{"formula": "CdCl2 (cadmium(II) chloride)", "case": "nanosheet", "xc": "DFT (PBEsol)", "in-plane ⟨Y2D⟩ [N/m]": 26.80}